Hf5ZrV2N8 [P4mm]
functional: r2SCAN meta-GGA
remark: doubtful: it includes the strain energy of another functional's geometry
heat of formation: -1.74 eV atom⁻¹

Rb4Ag2PAs [No. 38]
functional: r2SCAN meta-GGA
heat of formation: -0.44 eV atom⁻¹

Ge6SiC [No. 8]
functional: DFT (PBEsol)
heat of formation: 0.26 eV atom⁻¹

Co2CuAg4Al [No. 99]
functional: r2SCAN meta-GGA
heat of formation: 0.16 eV atom⁻¹